NdCuPb (space group P63/mmc) | LDA+U (remark: not the ground state) | D(E) averaged from about 0.2 eV below to about 0.2 eV above E_F 0.338 states/eV per atom | spin polarisation near the Fermi level 13.62 % | maximum local spin moment 3.055 μB
monoclinic HfAu4Zn intermetallic (space group C2/m, No. 12) | MACE-MPA-0 (machine-learned potential) | lowest optical phonon frequency at Γ (imaginary shown as negative) 58.82 1/cm
orthorhombic PdCo2PtGe2 (palladium cobalt platinum germanide) (space group Amm2, No. 38), under an applied pressure of 4.5 GPa | GGA-PBEsol | magnetic moment per atom 0.0 μB per atom
chalcopyrite GaCuSe2 | GGA-PBEsol | onset energy of strong light absorption (abs. coeff. 10/μm) 1.494 eV | reflectivity R(λ = 589 nm) 33.66 % | 589 nm refractive index 3.112 | extinction coefficient κ (λ = 589 nm) 1.363 | 193 nm refractive index 2.045 | extinction coefficient κ (λ = 193 nm) 2.084; vs lab value: refractive index 2.97 (single crystal, at 810 nm)